DFT results

| Formula | Symmetry | Case | Method | Remark | Result |
|---|---|---|---|---|---|
| pyrite-type PtSb2 | Pa-3 | - | DFT-r2SCAN | - | D(E) averaged from about 0.4 eV below to about 0.4 eV above E<sub>F</sub> 0.140 states/eV per atom |
| MoTe<sub>4</sub>Ti | #187 | Sc-for-Mo substitution, 1-in-4 replacement | DFT-PBEsol | - | D(E) averaged from about 0.4 eV below to about 0.4 eV above E<sub>F</sub> 0.719 states/eV per atom |
| In2AlNSb2 | P3m1 | - | LAK | - | D(E) averaged from about 0.4 eV below to about 0.4 eV above E<sub>F</sub> 0.154 states/eV per atom |
| AsCNb<sub>2</sub> MAX phase | - | neutral Nb-site vacancy, supercell of 32 atoms | rVV10 | - | D(E) averaged from about 0.4 eV below to about 0.4 eV above E<sub>F</sub> 0.301 states/eV per atom |
| SnGe15 | Cm | - | GFN1-xTB (tight binding) | - | D(E) averaged from about 0.4 eV below to about 0.4 eV above E<sub>F</sub> 0.094 states/eV per atom |
| PbSSeSn | #156 | Cl-for-Se substitution, 1-in-9 replacement | rev-vdW-DF2 | doubtful | D(E) averaged from about 0.4 eV below to about 0.4 eV above E<sub>F</sub> 0.135 states/eV per atom |
| CSi<sub>3</sub> | #115 | - | WC | - | D(E) averaged from about 0.4 eV below to about 0.4 eV above E<sub>F</sub> 0.125 states/eV per atom |
| Al<sub>4</sub>TaTi | #38 | - | DFT-PBEsol | - | D(E) averaged from about 0.4 eV below to about 0.4 eV above E<sub>F</sub> 0.438 states/eV per atom |
| As<sub>3</sub>BIn<sub>2</sub> | #156 | neutral interstitial In, +3% biaxial strain in the (0001) plane of the ordered structure, 24-atom supercell | WC | - | D(E) averaged from about 0.4 eV below to about 0.4 eV above E<sub>F</sub> 0.170 states/eV per atom |
| Cd<sub>2</sub>Mg<sub>2</sub>SeTe<sub>3</sub> | #47 | neutral Se on the Te site (next to 2 Cd and 4 Mg), supercell of 32 atoms | AM05 | - | D(E) averaged from about 0.4 eV below to about 0.4 eV above E<sub>F</sub> 0.140 states/eV per atom |
| HfN<sub>2</sub>Zr | #6 | - | DFT-PBEsol | - | D(E) averaged from about 0.4 eV below to about 0.4 eV above E<sub>F</sub> 0.305 states/eV per atom |
| C<sub>2</sub>HfN<sub>3</sub>Nb<sub>2</sub>Ti<sub>2</sub> | #44 | - | r2SCAN+rVV10 | - | D(E) averaged from about 0.4 eV below to about 0.4 eV above E<sub>F</sub> 0.382 states/eV per atom |
| CHfN<sub>4</sub>Nb<sub>3</sub>Zr | #44 | - | DFT-PBE | - | D(E) averaged from about 0.4 eV below to about 0.4 eV above E<sub>F</sub> 0.401 states/eV per atom |
| MoS<sub>2</sub>Se<sub>2</sub>Ta | #187 | - | PBE+D3(BJ) | doubtful | D(E) averaged from about 0.4 eV below to about 0.4 eV above E<sub>F</sub> 0.399 states/eV per atom |
| As<sub>2</sub>HfZr | #187 | - | DFT-r2SCAN | - | D(E) averaged from about 0.4 eV below to about 0.4 eV above E<sub>F</sub> 0.328 states/eV per atom |
| CN<sub>3</sub>Nb<sub>6</sub>Si<sub>2</sub> | #38 | - | optB88-vdW | - | D(E) averaged from about 0.4 eV below to about 0.4 eV above E<sub>F</sub> 0.496 states/eV per atom |
| Hf<sub>2</sub>N<sub>4</sub>NbTi | #47 | neutral O interstitial, supercell of 32 atoms | DFT-PBEsol | - | D(E) averaged from about 0.4 eV below to about 0.4 eV above E<sub>F</sub> 0.357 states/eV per atom |
| Ta3Mo2CrN6 | P3m1 | O substituting for N (site 6 of 6), 16.7% O | DFT-PBEsol | - | D(E) averaged from about 0.4 eV below to about 0.4 eV above E<sub>F</sub> 0.476 states/eV per atom |
| C<sub>3</sub>NbSi<sub>2</sub> | #156 | B-for-C substitution (next to 1 Nb and 3 Si), 1-in-12 replacement | DFT-r2SCAN | - | D(E) averaged from about 0.4 eV below to about 0.4 eV above E<sub>F</sub> 0.306 states/eV per atom |
| Ir<sub>3</sub>O<sub>8</sub>Rh | #65 | P-for-O substitution (site 2 of 3), 1-in-16 replacement | DFT-PBEsol | - | D(E) averaged from about 0.4 eV below to about 0.4 eV above E<sub>F</sub> 0.472 states/eV per atom |
| MgAl3 | Cmmm | neutral Al vacancy (next to 8 Al and 4 Mg), 32-atom cell | DFT-PBEsol | doubtful: the k-mesh, or the interpolation on it, may be too coarse | D(E) averaged from about 0.4 eV below to about 0.4 eV above E<sub>F</sub> 0.398 states/eV per atom |
| InN<sub>2</sub>Y | #123 | neutral interstitial In, supercell of 32 atoms | DFT-PBEsol | - | D(E) averaged from about 0.4 eV below to about 0.4 eV above E<sub>F</sub> 0.119 states/eV per atom |
| L12 TiZn<sub>3</sub> | - | Zr-for-Ti substitution, doped with 25% zirconium | DFT-PBE | - | D(E) averaged from about 0.4 eV below to about 0.4 eV above E<sub>F</sub> 0.721 states/eV per atom |
| NbS<sub>4</sub>W | #187 | neutral W-site vacancy, supercell of 24 atoms | PBE+D3(BJ) | - | D(E) averaged from about 0.4 eV below to about 0.4 eV above E<sub>F</sub> 0.666 states/eV per atom |
| Nb2CN | Pmm2 | neutral N vacancy, 32-atom cell | DFT-r2SCAN | - | D(E) averaged from about 0.4 eV below to about 0.4 eV above E<sub>F</sub> 0.488 states/eV per atom |
| NbWS2Se2 | P-6m2 | - | GFN1-xTB (tight binding) | - | D(E) averaged from about 0.4 eV below to about 0.4 eV above E<sub>F</sub> 0.584 states/eV per atom; modulus of rigidity (Hill average) 5.85 GPa; VRH Young's modulus 16.89 GPa; C<sub>11</sub> 69.63 GPa; C<sub>12</sub> 68.92 GPa; C<sub>13</sub> 21.62 GPa |
| Fe<sub>2</sub>Pd<sub>3</sub>Pt<sub>3</sub> | #99 | - | DFT-PBE | - | D(E) averaged from about 0.4 eV below to about 0.4 eV above E<sub>F</sub> 1.068 states/eV per atom; spin polarization near the Fermi level -37.34 %; largest atomic spin magnetic moment 3.276 Bohr magnetons |
| CuGaS<sub>2</sub> (copper gallium sulfide) | #8 | Mg-for-Cu substitution, 11.1% Mg doping, -1% biaxial strain in the (10-10) plane | DFT-r2SCAN | - | D(E) averaged from about 0.4 eV below to about 0.4 eV above E<sub>F</sub> 0.126 states/eV per atom |
| AlMn<sub>2</sub>Nb | #225 | neutral Nb-site vacancy, supercell of 32 atoms | DFT-PBEsol | - | D(E) averaged from about 0.4 eV below to about 0.4 eV above E<sub>F</sub> 0.760 states/eV per atom; spin polarization near the Fermi level -58.69 %; M<sub>tot</sub> per cell 21.04 Bohr magnetons; largest atomic spin magnetic moment 2.087 Bohr magnetons |
| PdSeTe | #156 | I-for-Se substitution, 1-in-9 replacement | DFT-PBEsol | - | D(E) averaged from about 0.4 eV below to about 0.4 eV above E<sub>F</sub> 0.451 states/eV per atom |
| MgY2Ge2 | P4/mbm | neutral Mg vacancy, 30-atom cell | DFT-PBEsol | - | D(E) averaged from about 0.4 eV below to about 0.4 eV above E<sub>F</sub> 0.411 states/eV per atom |
| C<sub>2</sub>GeZnZr<sub>4</sub> | #187 | neutral C-site vacancy, supercell of 32 atoms | DFT-PBEsol | - | D(E) averaged from about 0.4 eV below to about 0.4 eV above E<sub>F</sub> 0.557 states/eV per atom |